{"compound": "monoclinic Bi2Rh", "system": "(001) slab, slab thickness = 9.3 Å", "method": "PBEsol", "work function [eV]": 4.34}
{"compound": "Mg2WPd9", "space_group": "P4/mmm", "system": "neutral Mg vacancy, 48-atom cell", "method": "r2SCAN", "mean outward shift of the defect site's first shell of neighbours [Å]": -0.026, "largest shift of a host atom [Å]": 0.042}
{"compound": "TlCuMnSe2", "space_group": "I-4m2", "system": "Al substituting for Mn, 1 in 5", "method": "GAM", "remark": "not the ground state; doubtful: it includes the strain energy of another functional's geometry", "substitution energy [eV]": 1.42}
{"compound": "Al4Co5Ti", "space_group": "P4/mmm, No. 123", "method": "r2SCAN", "remark": "doubtful", "volume [Å³ per atom]": 11.7}